First-principles data

## PtPdB [#43]
r2SCAN results
formation energy per atom: -0.29 eV per atom

## PH₂F₃ [#8]
r²SCAN+D4 results
formation energy per atom: -1.72 eV per atom